## adsorbed CHC(CF3)O on Cu(111)
RPBE//rev-vdW-DF2 results
remark: the same calculation in rev-vdW-DF2 missed its lab check
E_form using CH4, H2O, HF and H2 gases as references: 7.17 eV

## γ-brass Rh2Zn11
optB88-vdW//rev-vdW-DF2 results
remark: not checked against measurements
enthalpy of formation at 298 K (harmonic approximation): -0.235 eV/atom

## reaction MoCp(CO)2(NO)* + O* → Mo(CO)2(NO)* + cyclo[CH(O)CHCHCHCH]* on Mo(111)
r²SCAN+rVV10//rev-vdW-DF2 results
remark: the same calculation in rev-vdW-DF2 missed its lab check; only an estimate, as no saddle converged
E_a relative to separately adsorbed reactants: 2.36 eV

## α-cristobalite SiO2(101) with single silanols (one OH per surface Si) at 4.9 per nm², reaction O-TaCl4* + BH3 → O-TaHCl3* + BH2Cl (ligand swap with a co-reactant; following O-H* + TaCl5 → O-TaCl4* + HCl; the grafted Ta is bonded to one O and one OH of the surface), 1.63 nm² simulation cell
r²SCAN+rVV10 results
d_Ta-H (new bond, final state): 1.73 Å

## metal–insulator–metal stack of a-Al2O3 between TaN(001) electrodes, with 4.8 more O atoms per nm²
HSE06 results
remark: one small model of the interface
Bader charge transfer to the electrode per interface area, in electrons gained: -5.47 per nm²

## beta-silicon nitride, As atom occupying a Si lattice site (As_Si), M_tot = 1 μ_B at q = 0, M_tot = 0 μ_B at q = -1, metastable state at q = -1
HSE06 results
remark: one charge is never the lowest (negative U); one vibration describes it poorly; from an extrapolated curve; such barriers missed their lab check, and real ones can be far lower
classical barrier for hole capture at charge state -1 (configuration-coordinate diagram): 1.49 eV

## free pair of neutral scandium and rhenium atoms, zero of energy at infinitely separated atoms, lowest electronic state obtained
scalar-relativistic PBE0 results
remark: not checked against measurements; lacks spin-orbit coupling, which matters here
interaction energy at a separation of 1.6 Å: 3.523 eV
interaction energy at a separation of 1.8 Å: -0.303 eV
interaction energy at a separation of 2 Å: -1.806 eV

## wurtzite gallium nitride in P63mc, Ca atom occupying a Ga lattice site (Ca_Ga), N↑ − N↓ equivalent to 1 μB at q = 0 and 0 μB at q = -1
HSE06 results
remark: from an extrapolated curve; such barriers missed their lab check, and real ones can be far lower
Marcus barrier for electron capture in charge state 0: 2.12 eV
classical barrier for hole capture at charge state -1 (configuration-coordinate diagram): 0.00 eV
Marcus hole-capture barrier, q = -1: 0.00 eV

## the gas-phase dissociative electron attachment e⁻ + TiF4(OMe2) → TiF4⁻ + Me2O
B2GP-PLYP-D3(BJ)//ωB97X-D3(BJ) results
remark: not checked against measurements
thermochemical threshold at 0 K: -0.96 eV

## gas-phase DEA reaction BClI2 + e⁻ → BClI⁻ + I
B2GP-PLYP-D3(BJ)//ωB97X-D3(BJ) results
remark: not checked against measurements
thermochemical threshold at 0 K: 1.81 eV

## gaseous TaCl, name: tantalum monochloride
r²SCAN-D4//ωB97X-D3(BJ) results
remark: not checked against measurements; a ground state's spin is unsure
vertical electron affinity (VEA): 1.22 eV
EA_adiab: 1.26 eV

## Al(NMe2)3 adsorbed on bare Rh(111), molecular adsorbate, areal density 1.01 nm⁻²
rev-vdW-DF2 results
shortest bond length between an Al atom of the adsorbate and an Rh atom of the surface: 2.52 Å

## Rh2Ge in Pnma, structure optimized with r2SCAN, axes chosen so that c > a > b
LAK + Boltzmann transport with a constant mean free path results
remark: the same calculation in r2SCAN missed its lab check
effective carrier density derived from the magnitude of the averaged Hall coefficient at 295 K: 4.32 ×10²² cm⁻³
μ_H/λ at 295 K (mean free path λ in nm): 0.973 cm² V⁻¹ s⁻¹

## Re substituting for Mo adjacent to V_Te in free-standing monolayer 2H-MoTe2
rev-vdW-DF2 results
remark: such values missed their lab check
charge-state transition level (+/0) referenced to the VBM: 0.29 eV
donor ionization energy (+/0): 0.82 eV
Fermi-level position of the +1/0 charge-state transition, with the vacuum level as zero: -4.79 eV
acceptor ionization energy (0/-): 1.09 eV
charge-state transition level (0/-) under the CBM: 0.02 eV
Fermi-level position of the 0/-1 charge-state transition, with the vacuum level as zero: -3.99 eV

## free pair of neutral silicon and chromium atoms, CM-frame energies, classical scattering off the repulsive wall of the lowest electronic state found
scalar-relativistic PBE0 results
remark: not checked against measurements
momentum transfer cross-section σ_mt at a collision energy of 100 eV: 3.03 Å²
momentum transfer cross-section σ_mt at a collision energy of 300 eV: 1.80 Å²
momentum transfer cross-section σ_mt at a collision energy of 1000 eV: 0.825 Å²
momentum transfer cross-section σ_mt at a collision energy of 3000 eV: 0.371 Å²

## transition-state structure for F diffusing into NiAl(110) (Al/Ni termination), 1.4 fluorine atoms nm⁻², on the path linking the energetically preferred shallow (≤ 2.15 Å) and deeper (2.15–4.3 Å) subsurface positions
rev-vdW-DF2 results
height of F relative to the top atomic plane of the clean surface: -2.01 Å
shortest F–Al distance: 1.83 Å
shortest F–Ni distance: 1.97 Å
AIM atomic charge q_F: -0.98 e

## Ru(cyclo[C(CH2)CHCHCHCH]) on the Ru(0001) surface
rev-vdW-DF2 results
remark: this method missed its lab check
energy of formation from Ru(s), CH4(g) and H2(g): 5.87 eV

## an adlayer of atomic C on Al-terminated Al3Ti(110), 1.4 nm² cell
rev-vdW-DF2 results
remark: not checked against measurements; the surface itself rearranges
E_f per adsorbate at 10.7 nm⁻² (average, referenced to CH4(g) and H2(g)): 1.71 eV
E_f per adsorbate at 12.1 nm⁻² (average, referenced to CH4(g) and H2(g)): 1.71 eV
E_f per adsorbate at 12.9 nm⁻² (average, referenced to CH4(g) and H2(g)): 1.73 eV

## wurtzite ZnO with titanium substituted on 2.08% of cation sites and a compensating cation-vacancy concentration of 2.08% of cation sites, stress-free, single Zn46TiO48 special quasirandom structure, collective polarization reversal through the hexagonal-BN-like intermediate
LDA results
remark: not checked against measurements
transition-state energy for polarization switching, relative to the initial polar state: 103.1 meV per formula unit
energy of the switched state referenced to the as-built state, dopants staying on the same sites: 0.1 meV per formula unit
spontaneous polarization P_s (half the switched charge along c): 87.7 μC/cm2

## gas-phase reaction e + BFCl → BCl + F⁺ + 2e
r²SCAN-D4//ωB97X-D3(BJ) results
remark: not checked against measurements
thermochemical threshold at 0 K: 23.30 eV

## •N≡Ga3 center near the Si3N4 interface with polar GaN surfaces, 0.9 Å into the GaN from interface 2, the N face, (000-1), of GaN against Si3N4, total charge 0, reaction: N• + H2 → N-H + H
LC-ωPBE results
remark: one path at one site in one model; the released atom ends up bonded, not free; the start is hardly a minimum; not checked against measurements
E_a,fwd: 0.09 eV
energy change of the reaction (products minus reactants): -1.13 eV

## AlCpI2 adsorbed on Al/Sc-terminated Al3Sc(111)
optB88-vdW//rev-vdW-DF2 results
remark: the same calculation in rev-vdW-DF2 missed its lab check
adsorption energy E_ads (negative = bound): -2.54 eV
formation energy (reference phases: Al(s), CH4(g), HI(g), H2(g)): 1.14 eV

## reaction 3 RhCp(CO)2(g) + 4 SiH4(g) → Rh3Si4(s) + 3 CpH(g) + 6 CO(g) + 13/2 H2(g)
r²SCAN+rVV10//rev-vdW-DF2 results
remark: this method missed its lab check, putting depositions too far uphill
ΔE_el for the reaction: -1.50 eV
ΔG_rxn (200 °C, each gas at 1 bar): -6.83 eV
ΔG_rxn (300 °C, each gas at 1 bar): -7.86 eV
ΔG_rxn (400 °C, each gas at 1 bar): -8.89 eV

## gaseous BeI2, name: beryllium diiodide
ωB97X-D3(BJ) results
harmonic frequency 1 of 4 (lowest to highest): 172 cm-1
harmonic frequency 2 of 4 (lowest to highest): 176 cm-1
harmonic frequency 3 of 4 (lowest to highest): 181 cm-1
harmonic frequency 4 of 4 (lowest to highest): 905 cm-1